When a gain peak (mostly the symmetric C-H stretch of CH3 bonded to C) in the infrared difference spectrum (after less before, reacting groups only, field normal to the surface, 20 cm-1 line width) of the step Hf(NEtMe)4 → Hf(NEtMe)3* + NEtMe* on bare β-Si3N4(0001) (1.5 nm² cell) is calculated with r²SCAN+rVV10 (remark: such values missed their lab check in r2SCAN+rVV10; the product may have lower forms), the vibrational frequency in the harmonic approximation is 3002 cm⁻¹.
When the band of the antisymmetric Al-O stretch of OH bonded to two Al (mixed with the skeletal bend at Al bonded to six O; bend of OH bonded to two Al; one mode per cell) at the reacting site after the step O-H* + O-HfCl3* → (O)2HfCl2* + HCl (earlier: HfCl4 binds at O-H and loses Cl as HCl) on (0001)-oriented α-Al₂O₃ with a hydroxylated surface (15.3 bridging OH sites/nm²) (in-plane cell area of 1.4 nm²) is calculated with DFT-PBEsol (remark: such values missed their lab check in r2SCAN+rVV10; the product may have lower forms; less sure, as it couples to atoms that were held), the vibrational frequency in the harmonic approximation is 600 cm⁻¹.
We ran DFT-PBEsol on the band of the symmetric C-H stretch of CH3 bonded to Si (3 modes per cell) at the reacting site after the step Si-H* + SiMe3(NMe2) → Si-SiMe3* + HNMe2 on Si(110), with one H on each top Si atom (1.3 nm² cell) (remark: the product may have lower forms) and found that its intensity-weighted harmonic frequency ΣI_iω_i/ΣI_i is 2942 cm⁻¹.
We ran r²SCAN+rVV10 on a loss peak (mostly the O-H stretch of OH bonded to Si; the higher in wavenumber of 2 such) in the infrared difference spectrum (after less before, reacting groups only, field normal to the surface, 20 cm-1 line width) of the step O-H* + SiCl4 → O-SiCl3* + HCl on a-SiO₂ (4.1 OH/nm²) (in-plane cell area of 1.5 nm²) (remark: such values missed their lab check in r2SCAN+rVV10; one small patch, and a learned potential made the glass; the product may have lower forms) and found that its vibrational frequency in the harmonic approximation is 3861 cm⁻¹.